Simulation summary

HfZrTi3N5 in Imm2
functional: DFT-LDA
remark: doubtful: it includes the strain energy of another functional's geometry
mixing enthalpy with respect to Immm HfZr4N5 and Immm HfTi4N5: 30.52 meV/atom

ordered Hf0.2Zr0.6Ti0.2N in Imm2
functional: r2SCAN+rVV10
remark: doubtful: it includes the strain energy of another functional's geometry
mixing enthalpy with respect to Immm HfZr4N5 and Immm HfTi4N5: 22.12 meV/atom